LuAl3O6 in R3, Hg substituting for Al (site 1 of 3), 1 in 12 by r2SCAN meta-GGA → total magnetic moment per cell 1 μ_B, maximum local spin moment 0.134 μ_B
Pt2Si in I4/mmm, (100) surface, 7.9 Å film by GGA-PBEsol → mean distance to the closest neighbouring atom 2.431 Å, slab thickness between the outermost nuclei 5.996 Å, shortest interatomic distance d_min 2.407 Å
wurtzite tin monocarbide by GGA-PBEsol → unit-cell edge length a 3.549 Å, lattice parameter c 5.810 Å
B3 aluminium phosphide by GGA-PBEsol (remark: doubtful) → compression modulus 87 GPa [experimental value: bulk modulus 95 GPa]
NaAlGe in P4/nmm, No. 129, (100) slab, slab thickness = 10.5 Å by MACE-MPA-0 (machine-learned potential) → surface formation energy 0.6 J m⁻²
ZnSn2O5 in Cmcm, (001) surface, 15.4 Å film by GGA-PBE → calculated electronic band gap 0.8 eV
aluminium antimonide by RPBE+D3 → calculated direct gap E_g,dir 1.684 eV [experimental value: smallest direct gap 2.22 eV (300 K, optical)]
BiSbTe3 in P21/m, No. 11 by PET-OMat-S+D3(BJ) (machine-learned potential) → ΔE_f -0.2 eV atom⁻¹
AgAl5 in C2/m, No. 12, palladium atom occupying a silver lattice site (Pd_Ag), substitution level 1/6 by r2SCAN meta-GGA → unit-cell edge length a 14.60 Å, cell length b 2.896 Å, lattice parameter c 4.791 Å, mean dopant–neighbour distance over the 12 closest atoms 2.800 Å, lattice volume change on a per-atom basis -0.868 %
LiInO2 in I41/amd, (001) surface, 9.5 Å film by GGA-PBE → mean distance to the closest neighbouring atom 2.177 Å, slab thickness between the outermost nuclei 7.227 Å, shortest interatomic distance d_min 2.162 Å
nitratine (NaNO3) in R-3c, neutral Na vacancy, 40-atom cell by r2SCAN meta-GGA → calculated largest spacing between adjacent energy levels near the Fermi level 3.528 eV, calculated energy of the lowest unoccupied state relative to the highest occupied state 0.000 eV
ZrTi2N3 in P-3m1, neutral H interstitial, 24-atom cell by GGA-PBE → density of states N(E) averaged over approximately E_F ± 0.4 eV 0.376 states/eV per atom
rock-salt BaO in Fm-3m, (110) surface, 5.9 Å film by rigid-ion Morse (force field) → surface formation energy 1.0 J m⁻²
ScSnSe2I in I-4m2, No. 119, (100) slab, slab thickness = 9.0 Å by PW91 (remark: doubtful: it includes the strain energy of another functional's geometry) → surface formation energy 0.2 J m⁻²
HAlO2 in Pa-3, (001) surface, 11.9 Å film by GGA-PBE → E_vac − E_CBM 2.6 eV
SnSi3C4 in R3m by GGA-PBE → unit-cell edge length a 3.221 Å, lattice parameter c 31.75 Å